Calculated properties

[GW (G0W0 from r2SCAN)] orthorhombic Rb3Mg3CH3Br8 (space group Ama2, No. 40), start: r²SCAN: calculated band gap = 6.3 eV
[the study of doping limits (r2SCAN, against HSE06's band edges)] monoclinic Sc4SeS5 (space group C2/m, No. 12): n-type doping limit below the conduction-band bottom = -1.09 eV, p-type doping limit above the valence-band top = 0.97 eV, lower doping limit = -1.09 eV
[r2SCAN+rVV10] rhombohedral Ca2IrCu (space group R3m, No. 160): density = 5.23 g/cm³, energy above competing phases = 118 meV/atom, cohesive energy = 4.21 eV/atom, states at Fermi level = 0.45 per eV per atom
[r2SCAN] cubic MgTe (space group Pm-3n, No. 223): density = 3.01 g/cm³, energy above competing phases = 112 meV/atom, cohesive energy = 2.94 eV/atom; vs experimental value: MgTe (phase not stated): cohesive energy 132 kcal/mol (four-coordinate structure); MgTe (wurtzite, P63mc): density 3.85 g/cm³
[r2SCAN] rhombohedral SnGeO3 (space group R-3c, No. 167): density = 5.16 g/cm³, cohesive energy = 4.80 eV/atom
[r2SCAN] tetragonal Ba2Sr2ZnSc2HfO8Te2 (space group I-4m2, No. 119): magnetic moment = 0.0 μB per atom
[r2SCAN] BaScGe (space group P4/nmm): shear modulus = 18 GPa, Young's modulus = 47 GPa
[r2SCAN+D4] α-GaGeTe: calculated band gap = 0.6 eV
[r2SCAN] trigonal Cs4Sc3O6 (space group P-31m, No. 162): volume = 25 Å³ per atom
[r2SCAN+rVV10] tetragonal Sr3PbSe4 (space group I4/mmm, No. 139), neutral V_Se center, Se-rich: formation energy = 4.0 eV
[r2SCAN+rVV10] monoclinic BeCdZn2P8 (space group C2, No. 5): bulk modulus = 77 GPa
[the study of doping limits (r2SCAN+rVV10, against HSE06's band edges)] orthorhombic Rb2CuNbTe4 (space group Fddd, No. 70): p-type doping limit above the valence-band top = -0.45 eV, n-type doping limit below the conduction-band bottom = -0.20 eV
[r2SCAN] trigonal Ti3Cu16O (space group P-3, No. 147): shear modulus = 34 GPa, Young's modulus = 94 GPa
[r2SCAN] trigonal C3Bi2Se2 (space group P-3m1, No. 164): density = 6.47 g/cm³, energy above competing phases = 98 meV/atom, cohesive energy = 4.75 eV/atom, states at Fermi level = 0.51 per eV per atom
[r2SCAN+rVV10] NiAs-type ScTe (space group P63/mmc): density = 5.64 g/cm³, energy above competing phases = -15 meV/atom, cohesive energy = 4.70 eV/atom, states at Fermi level = 0.68 per eV per atom; vs experimental value: density 5.65 g/cm³ (hexagonal, 298 K)
[r2SCAN] monoclinic Zr6GeTa2O18 (space group C2/c, No. 15): formation energy = -3.4 eV per atom